Simulation summary

HSE predicts that interstitial C next to interstitial O in 4H-SiC in P63mc (4H polytype, charge -1, spin 1/2, about Cs symmetry, nucleus: C with 4 Si at 1.83 to 1.94 Å, 3.13 Å from the atom with the most spin, mean of 2 alike) has a principal ¹³C hyperfine value (smallest in size) of 21.3 MHz, a principal ¹³C hyperfine value (middle in size) of 21.6 MHz, a principal ¹³C hyperfine value (largest in size) of 28.6 MHz and a core-polarization part of the isotropic ¹³C hyperfine coupling of -1.81 MHz.